Q: What does r2SCAN meta-GGA give for orthorhombic In₃Mg₂Sr₂ in Cmcm, no. 63?
A: The Sr 4d contribution to N(EF) in states per eV per Sr atom is 0.57, the In 5s contribution to N(EF) in states per eV per In atom is 0.025 and the In 5p contribution to N(EF) in states per eV per In atom is 0.80.